First-principles data

Within DFT (r2SCAN), ordered SnPbSe₁.₅Te₀.₅ (P4/mmm, #123) is found to have a crystallographic density Dx of 7.056 g/cc, an average nearest-neighbor distance ⟨dNN⟩ of 3.097 Å, a unit-cell parameter a of 6.214 Å, a cell length c of 6.194 Å and a mean Pb-site bond distance (CN = 6) of 3.104 Å.

ordered W₀.₅Mo₀.₅Al₅ (P312, #149) (+0.5% [11̄00] uniaxial strain) was studied in DFT (LDA), where its density of electronic states g(E) within roughly 0.4 eV on either side of the Fermi level equals 0.196 states/eV per atom.

Within DFT (PBE), KNaCl2 (P-3m1) (+1.5% biaxial strain in the (0001) plane, other dimensions held) is found to have a hole conductivity effective mass (directional harmonic mean) of 1.614 m_e, an E(ε) − E(0) of 1.192 meV atom⁻¹ and an average in-plane stress (tensile positive) of 0.641 GPa.

CdZn2SSe2 (Cm) was studied in mBJ, where its theoretical minimum direct band gap equals 2.402 eV.

Pb₂MgSeTe₂ (P3̄m1, #164) (cell parameters taken from Pb₂CdSeTe₂) was studied in DFT (PBE), where its B0 equals 40 GPa.

Within PBE+D3(BJ), CuSbCl₂I₂ (P3m1, #156) (at a pressure of 3 GPa) is found to have a crystallographic density Dx of 5.558 g/cc, an average nearest-neighbor distance ⟨dNN⟩ of 2.757 Å and a mean Cu-site bond distance (CN = 3) of 2.672 Å.

B₃NP₂ (P3m1, #156) (+1.5% [112̄0] uniaxial strain, lateral dimensions fixed) was studied in HSE06@PBE, where its theoretical minimum direct band gap equals 1.283 eV.

A sheet of WMoS4 was studied in DFT (PBEsol), where its valence band maximum below the vacuum level equals 5.8 eV.

Within DFT (PBEsol), Mn₂FePt₉ (P4/mmm, #123) is found to have a net magnetization of 1.1 Bohr magnetons per atom.

ordered Ge₀.₅Si₀.₅O₂ (F4̄3m, #216) was studied in PW91, where its conduction-band effective mass equals 0.57 m_e.

V3Mn3Sn2 (P-6m2) (+1.6% biaxial strain in the (0001) plane) was studied in RPBE, where its density of electronic states g(E) within roughly 0.2 eV on either side of the Fermi level equals 1.202 states/eV per atom and its largest atomic spin magnetic moment equals 0.035 μ_B.

niobium dioxide (Pbca, #61) (biaxial ε∥ = +1%, (001) plane) was studied in DFT (PBE), where its unit-cell parameter a equals 5.062 Å, its cell parameter along the b axis equals 5.370 Å, its cell length c equals 9.795 Å, its crystallographic density Dx equals 6.232 g/cc, its average nearest-neighbor distance ⟨dNN⟩ equals 2.075 Å and its shortest O–neighbor distance in the first coordination shell equals 2.042 Å. Experiment gives unstrained NbO2 (I41/a) a density of 5.9 g/cm³ (single crystal, 293 K).